Compound, Symmetry, Theory, Remark, Mixing energy relative to TiVO4 and TiNbO4 in the I-4m2 structure [meV per atom]
VNbTi2O8, "C222, orthorhombic", MS2, doubtful: it includes the strain energy of another functional's geometry, -93.65